Calculated properties

According to r²SCAN ΔSCF on r²SCAN+rVV10 geometries, a C atom (in C10H9Co2O4; bonded to O and Co; one of 2 alike) of reacted dicobalt hexacarbonyl tert-butylacetylene (split into C10H9Co2O4 (on Ir), 2 × CO (on Ir) and H (on Ir)) on uncovered (111) face of iridium (adsorbed at an areal density of 0.63/nm²) (remark: its lab check passed, but had no case like this; other products may be lower) has a C 1s core-level binding energy relative to E$_F$ (calibrated against one experimental peak) of 285.79 eV.